First-principles data

Task: estimate the DFT (r2SCAN) result for a V_{Cr}^{0} center in HgCr2Se4 (space group Fd-3m, No. 227) (28-atom simulation cell).
Answer: mean outward shift of the defect site's first shell of neighbours 0.034 Å and largest shift of a host atom 0.099 Å

Task: estimate the r2SCAN+rVV10 result for a Cd_{In} center in Ba2AuInO4 (space group P4/mmm, No. 123) (on 1 of 4 sublattice sites) (remark: doubtful: the moment doesn't fit the electron count, so bands are partly filled on this k-mesh).
Answer: theoretical widest gap near the Fermi level 1.447 eV and theoretical gap between filled and empty levels 0.000 eV